## Pd5AuSn2 [P4/mmm]
DFT (PBEsol) results
bulk modulus: 175 GPa

## Rh2GaBi [P4/nmm]
r2SCAN meta-GGA results
bulk modulus: 48 GPa

## HfW3N6 [P63/mcm]
r2SCAN meta-GGA results
bulk modulus: 241 GPa

## MgCoGe [P4/nmm]
r2SCAN meta-GGA results
bulk modulus: 90 GPa

## SrMgSi2S6 [I4/mcm]
r²SCAN+rVV10 results
bulk modulus: 35 GPa

## MgWO4·H2O [P-1]
r2SCAN meta-GGA results
bulk modulus: 57 GPa

## Ce2Lu2O7 [Fd-3m]
r2SCAN meta-GGA results
bulk modulus: 175 GPa

## NaHoP4O12 [P21/c]
r2SCAN meta-GGA results
bulk modulus: 57 GPa

## Y4GeTe3 [Cmmm]
r2SCAN meta-GGA results
bulk modulus: 64 GPa

## NiCu2Zn2 [I4/mmm]
r2SCAN meta-GGA results
bulk modulus: 152 GPa

## PtCuBe4 [F-43m]
r2SCAN meta-GGA results
bulk modulus: 178 GPa

## SrSi4O9 [Pbcm]
r2SCAN meta-GGA results
bulk modulus: 44 GPa

## RbAgCuVS4 [Ama2]
r2SCAN meta-GGA results
bulk modulus: 21 GPa

## Zr3Si2As4 [Pmm2]
r2SCAN meta-GGA results
bulk modulus: 123 GPa

## Cs2Rh2PtGe3 [Cmcm]
DFT (PBEsol) results
bulk modulus: 34 GPa

## Tb2Ge2O7 [Fd-3m]
r²SCAN+rVV10 results
bulk modulus: 223 GPa